DFT results

## AlBN2 in P3m1
GW (G0W0@PBEsol) results
theoretical minimum direct band gap: 3.874 eV

## SnHfZn2N4 in Pc, +0.75% [010] uniaxial strain
GGA-PBE results
theoretical minimum direct band gap: 1.237 eV

## PbCl2-type CaF2, under 2.5 GPa
WC results
theoretical minimum direct band gap: 7.911 eV
expt.: CaF2 (fluorite, Fm-3m) at ambient pressure: smallest direct gap 11.7 eV (single crystal, Γ15-Γ1 interband transition, above exciton peak, reflection spectra)

## Al2SeS, sheet
HSE06@PBE results
theoretical minimum direct band gap: 3.471 eV